{"compound": "CsRbTlInO4", "space_group": "P2/m", "method": "PBEsol+D3(BJ)", "remark": "doubtful: it includes the strain energy of another functional's geometry", "energy of mixing ΔE_mix (reference states: Rb₂TlInO₄ and Cs₂TlInO₄, both in space group P2/m) [meV per atom]": 0.205}